DFT results

With DFT-PBE, we obtain for Pt10AuAlAs2 (Pmmm) a ΔE_f of -0.3 eV per atom.